Computed values

beta-Ga2O3 (C2/m), interstitial C, charge +4 by DFT (r2SCAN) => on-site spring constant k$_{min}$ of carbon in the most compliant direction 20.8 eV/Å², intermediate principal on-site spring constant k$_{mid}$ of carbon 57.6 eV/Å², C self-force constant along the stiffest principal axis 80.9 eV/Å²